| Compound | Symmetry | System | Theory | Strain energy [meV atom⁻¹] | Average of the two in-plane principal stresses (tension taken as positive) [GPa] |
|---|---|---|---|---|---|
| barium titanium tin oxide (Ba2TiSnO6) | P4/mmm | -3% biaxial strain in the (110) plane | PET-MAD-S 1.6 (machine-learned potential) | 28.63 | -12.00 |